Computed values

r2SCAN+rVV10 gives Cr3Ta2Ge in R-3m a work of adhesion to sapphire(0001) by r2SCAN+rVV10 of 3.86 J/m² and a wetting ratio with sapphire(0001) by r2SCAN+rVV10 of 0.55.